Calculated properties

barium oxide (space group P63mc) by r²SCAN -> elastic constant C11 71.65 GPa, elastic constant C12 75.18 GPa, elastic constant C13 24.63 GPa, elastic constant C33 57.73 GPa, elastic constant C44 20.59 GPa
Na2AgAuS2 (space group P-6m2) by PBEsol (remark: doubtful: the cell is unstable against strain in DFT) -> elastic constant C11 75.39 GPa, elastic constant C12 127.9 GPa, elastic constant C13 18.04 GPa, elastic constant C33 34.41 GPa, elastic constant C44 10.98 GPa
AuTaBr6 (space group R-3) by SevenNet-0 (machine-learned potential) -> elastic constant C11 -18.90 GPa, elastic constant C12 48.88 GPa, elastic constant C13 11.48 GPa, elastic constant C33 28.24 GPa, elastic constant C44 -74.71 GPa
Zr3NbFe2 (space group P4/mmm) by SevenNet-0 (machine-learned potential) -> elastic constant C11 184.8 GPa, elastic constant C12 132.9 GPa, elastic constant C13 128.4 GPa, elastic constant C33 159.8 GPa, elastic constant C44 -22.52 GPa
VFe (space group P4/mmm) by PBEsol (remark: doubtful: the cell is unstable against strain in DFT) -> elastic constant C11 361.5 GPa, elastic constant C12 144.8 GPa, elastic constant C13 172.6 GPa, elastic constant C33 234.7 GPa, elastic constant C44 51.14 GPa
Zr2MoGe2 (space group P4/mbm) by PBEsol (remark: doubtful) -> elastic constant C11 270.6 GPa, elastic constant C12 149.6 GPa
BaFe2SnO6 (space group P4/mmm) by rigid-ion Morse (force field) -> elastic constant C11 208.0 GPa, elastic constant C12 181.8 GPa, elastic constant C13 95.48 GPa, elastic constant C33 297.4 GPa, elastic constant C44 -126.7 GPa
Cd3SnSe4 (space group I-42m) by PET-OMat-S (machine-learned potential) -> elastic constant C11 48.60 GPa, elastic constant C12 36.90 GPa, elastic constant C13 36.13 GPa, elastic constant C33 47.90 GPa, elastic constant C44 -2.05 GPa
GaCuSO (space group R3m) by MACE-MPA-0 (machine-learned potential) -> elastic constant C11 -9.22 GPa, elastic constant C12 145.6 GPa, elastic constant C13 53.30 GPa, elastic constant C33 312.1 GPa, elastic constant C44 2.09 GPa
ZnGeTe (space group P3m1), at the lattice parameters of HgGeTe by LDA -> elastic constant C11 33.55 GPa, elastic constant C12 -4.40 GPa, elastic constant C13 -4.20 GPa, elastic constant C33 17.20 GPa, elastic constant C44 -20.22 GPa
Mo4Se3 (space group R-3m) by PET-OMAD-S (machine-learned potential) -> elastic constant C11 64.85 GPa, elastic constant C12 242.4 GPa, elastic constant C13 64.33 GPa, elastic constant C33 283.6 GPa, elastic constant C44 -533.5 GPa
SrOsF6 (space group R-3m) by PBEsol (remark: doubtful: the cell is unstable against strain in DFT) -> elastic constant C11 68.62 GPa, elastic constant C12 62.38 GPa, elastic constant C13 44.83 GPa, elastic constant C33 123.5 GPa, elastic constant C44 -13.07 GPa